First-principles data

* V<sub>2</sub>SiO<sub>6</sub> (Fdd2): r2SCAN+U largest atomic moment 0.74 μB, magnetisation 0.00 T, lead of parallel spins over the best other order -26 meV per magnetic atom
* LiTiPtGa (P4/nmm): r2SCAN calculated band gap 0.00 eV
* Cs2Fe2O3Se (P63mc): r2SCAN calculated band gap 2.26 eV
* La3MnN3 (Cmcm): r2SCAN density 6.81 g/cm³, cohesive energy 5.40 eV/atom, states at Fermi level 0.31 per eV per atom
* LiH<sub>2</sub>AsO<sub>4</sub> (P1): r2SCAN+rVV10 magnetic moment 0.00 μB per atom
* beta-Mg<sub>2</sub>P<sub>2</sub>O<sub>7</sub> (C2/m): DD-r2SCANH excess of the least direct gap over the band gap by DD-r2SCANH 0.27 eV
* Fe<sub>2</sub>OCl<sub>4</sub> (P-1): r2SCAN volume 25.9 Å³ per atom
* Li<sub>2</sub>TaC<sub>2</sub> (P-3m1): PBE volume 10.5 Å³ per atom